Calculated properties

[r2SCAN] GaAl3As4(201) (P-4m2) (remark: may be polar): surface energy = 1.0 J/m²
[r2SCAN+rVV10] Bi2Nb3Te5 (P1): bulk modulus = 34 GPa